Simulation summary

Compound	Case	Functional	Remark	Quadrupole coupling C_Q of ¹⁷O [MHz]
amorphous ternary oxide containing indium and gallium in a mole ratio of 1 to 1	O atom (bonded to 1 In and 3 Ga; 3.93 Å from the defect) at interstitial H (charge +1; as a hydroxyl; nearest metals Ga at 2.5 Å, In at 2.6 Å, Ga at 2.6 Å, Ga at 2.7 Å and In at 2.8 Å)	HSE06 on r2SCAN geometries	such values missed their lab check; a learned potential made the glass; includes a lasting rearrangement of the glass	3.07
amorphous ternary oxide containing indium and zinc in a mole ratio of 1 to 3	O atom (bonded to 4 Zn; 2.56 Å from the defect) at an O vacancy holding two H (charge 0; as two H on metals; the missing O was bonded to 1 In and 3 Zn; nearest metals In at 2.0 Å, Zn at 2.1 Å, Zn at 2.1 Å, Zn at 2.3 Å and In at 3.3 Å)	HSE06 on r2SCAN geometries	such values missed their lab check; a learned potential made the glass	2.34
amorphous indium gallium zinc oxide with an atomic ratio of In:Ga:Zn = 10:1:1	O atom (bonded to 4 In; 2.61 Å from the defect) at interstitial H (charge +1; as a hydroxyl; nearest metals In at 2.5 Å, In at 2.6 Å, In at 2.6 Å, In at 2.8 Å and In at 3.1 Å)	LAK on r2SCAN geometries	such values missed their lab check; a learned potential made the glass; includes a lasting rearrangement of the glass	-3.42
amorphous ternary oxide containing indium and gallium in a mole ratio of 1 to 2	O atom (bonded to 1 In and 2 Ga; 2.57 Å from the defect) at an O vacancy holding one H (charge -1; as H on metal; the missing O was bonded to 3 Ga; nearest metals Ga at 2.0 Å, Ga at 2.0 Å, Ga at 2.6 Å, In at 3.2 Å and Ga at 3.3 Å)	LAK on r2SCAN geometries	such values missed their lab check; a learned potential made the glass; metals trap two of the electrons, and in HSE06 such forms are almost never as stable as charge +1	5.09